Simulation summary

Calculations on the reaction O-Ti(NMe2)3* + O3 → O-Ti(NMe2)2(NMeCH2-OOOH)* (oxidant's insertion; following O-H* + Ti(NMe2)4 → O-Ti(NMe2)3* + HNMe2; the grafted Ti is bonded to one O of the surface) on anatase TiO₂(001) ALD starting surface with 4.7 terminal hydroxyls (OH) per nm² (cell cross-section 1.28 nm² parallel to the surface) with rev-vdW-DF2//r²SCAN+rVV10 (remark: not checked against measurements; the starting surface has a lower form) yield an energy of the product relative to the separated reactants of -2.11 eV.